Calculated properties

magnesium cobalt iridium boride (MgCoIr2B) (space group P4/mmm) / HSE06 / computed VBM–CBM gap: 0.00 eV
ordered Mg0.5Zn0.5La2Ag (space group R-3m), [0001] axis strained uniaxially by +1% / LDA+SOC / computed VBM–CBM gap: 0.00 eV
α-P3N5 (space group C2/c) / revPBE0 / computed VBM–CBM gap: 5.92 eV; vs lab value: P3N5 (amorphous): optical gap = 5.1 eV (film, approximate value)
GaAl4BP6 (space group P3m1), lattice fixed to that of GaAl4BAs6 / HSE06 / computed VBM–CBM gap: 1.39 eV
intermetallic Ta2Nb7 (space group C2/m), under an applied pressure of 2 GPa / PBEsol / computed VBM–CBM gap: 0.00 eV
intermetallic Ti3Co4Pt (space group R-3m) / LDA / computed VBM–CBM gap: 0.00 eV
pyrite-type PdSe2 / HSE12 / computed VBM–CBM gap: 0.00 eV; vs lab value: PdSe2 (Pbca): band gap = 0.4 eV (thermal gap)
cadmium tin zinc oxide (Cd2Sn3ZnO6) (space group P4mm) / rVV10 / computed VBM–CBM gap: 0.95 eV
YZnPTe (space group R-3m) / HSE06+D3 / computed VBM–CBM gap: 0.68 eV
Mg6S5Se (space group C222) / r²SCAN / computed VBM–CBM gap: 3.89 eV
La2C2N4ClF (space group Pm) / HSE06 / computed VBM–CBM gap: 4.56 eV
C4H12Br4FeP (space group F-43m), -1% equibiaxial strain in (001) / LDA / computed VBM–CBM gap: 0.93 eV
Ru2As3P (space group Pm), +2.4% biaxial strain in the (001) plane, other dimensions held / TASK / computed VBM–CBM gap: 0.50 eV
cobalt palladium nickel silicide (CoPdNi2Si4) (space group Pm), -3% equibiaxial strain in (001) / HSE06 / computed VBM–CBM gap: 0.00 eV
Au7Ag2In2 (space group C2/m), +1% uniaxial strain along [001], other dimensions held / WC / computed VBM–CBM gap: 0.00 eV
chromium boride (Cr5B3) (space group I4/mcm) / TASK / computed VBM–CBM gap: 0.00 eV; vs lab value: band gap = 0 eV (metallic, no gap)
intermetallic Sc2FeCo3 (space group R-3m), +1.6% equibiaxial strain in (0001) / LDA / computed VBM–CBM gap: 0.00 eV
Na2TeF6 (space group P312) / HSE06 / computed VBM–CBM gap: 4.90 eV
intermetallic Pt3Ir2Co5 (space group P3m1), +2.25% equibiaxial strain in (0001) / r²SCAN / computed VBM–CBM gap: 0.00 eV
ScSb3Se6 (space group R-3m) / LDA / computed VBM–CBM gap: 0.15 eV
C6H6N4O2 (space group P-1), -1% equibiaxial strain in (100) / HISS / computed VBM–CBM gap: 4.60 eV
intermetallic Eu2In6Cd (space group P-3m1) / HSE06 / computed VBM–CBM gap: 0.00 eV
intermetallic CuCo2Sn2 (space group Pmma) / r²SCAN / computed VBM–CBM gap: 0.00 eV
silver copper chloride (Ag4CuCl5) (space group R3m), +2.4% equibiaxial strain in (0001) / AM05 / computed VBM–CBM gap: 0.64 eV